Calculated properties

Q: What does r2SCAN on r2SCAN+rVV10 geometries give for a C atom (in C2H5Zn; bonded to 3 H and C) of the adsorbed product of the step ZnEt2 → ZnEt* + Et* on clean Mo(110) (adsorption density 0.89 nm⁻²) (remark: the product may have lower forms)?
A: The C Bader charge (ground state) is 0.03 e.

Task: estimate the r2SCAN on r2SCAN+rVV10 geometries result for a C atom (in a molecule with no bond to the surface; bonded to 3 H and Si; one of 3 alike) of intact adsorbed SiMe3(NEt2) on amorphous SiO2 with 4.1 OH per nm² (coverage 0.69 per nm²) (remark: one small patch, and a learned potential made the glass; the surface is metastable, as it has a lower form; at best metastable, as a reacted form is lower).
Answer: C Bader charge (ground state) -0.66 e, Bader charge of C with the core hole (hole charge included) -1.36 e, ΔN_Bader of the adsorbate (core-hole state minus ground state, overestimates charge transfer) 0.04 and spread of the C 1s initial-state shifts across like atoms (highest minus lowest) 0.10 eV

Q: What does r2SCAN on r2SCAN+rVV10 geometries give for a C atom (bonded to H and 2 N) of intact adsorbed 1,2,4-triazole on clean W(110) (adsorption density 0.88 nm⁻²)?
A: The C Bader charge (ground state) is 0.77 e, the Bader charge of C with the core hole (hole charge included) is -0.45 e and the ΔN_Bader of the adsorbate (core-hole state minus ground state, overestimates charge transfer) is 0.88.

Q: What does r2SCAN on r2SCAN+rVV10 geometries give for a C atom (bonded to 3 H and Si; one of 2 alike) of intact adsorbed SiMe2(NMe2)2 on bare Rh(111) (coverage 1.01 per nm²)?
A: The C Bader charge (ground state) is -0.84 e and the spread of the C 1s initial-state shifts across like atoms (highest minus lowest) is 0.16 eV.